crystal	system	functional	Ga–P distance to the leaving group [Å]	imaginary frequency magnitude [cm-1]
TS2 of the aqueous Ga(OH)$_2$(H$_2$O)-PH$_2$ + H2O reaction (Ga–P cleavage, cluster model of GaP)	1 further explicit water, in pure water, hydrolysis; at this point: Ga-P breaks	B3LYP-D4/C-PCM	3.293	103